| Formula | Space group | Functional | ε$_{∞}$ (r2SCAN) |
|---|---|---|---|
| rhombohedral CsHf$_{2}$(AsO$_{4}$)$_{3}$ | R$\bar{3}$c, #167 | r2SCAN meta-GGA | 3.05 |